DFT results

1. hydrogen interstitial (H_i) in the vicinity of the SiO2–4H-SiC(11-20) interface, host a-SiO2, depth from interface 1: 0.1 Å, bonded neighbors: 1 C at q = +1, 2 Si at q = -1: HSE (remark: one site in one model; its depth differs with its charge; this method missed its lab check) spacing of the (q/q−1) and (q+1/q) charge transition levels, U_eff = ε(q/q−1) − ε(q+1/q), at q = 0 0.35 eV